Calculated properties

PBE+D3(BJ) run on trigonal ordered InSe₀.₅S₀.₅ in No. 156, sheet, N = 2 layers finished: ionization energy = 5.75 eV